Calculated properties

compound, symmetry, case, functional, remark, result
KBa4Sb3O, I4/mcm, "+2% uniaxial strain along [001], other dimensions held", MACE-MPA-0 (machine-learned potential), -, "energy relative to the unstrained structure 2.172 meV atom⁻¹; σ (uniaxial, tension positive) 0.941 GPa"
Sc5GaN6, P4/mmm, "+2% biaxial strain in the (001) plane, other dimensions held", GGA-PBEsol, doubtful, energy relative to the unstrained structure 12.49 meV atom⁻¹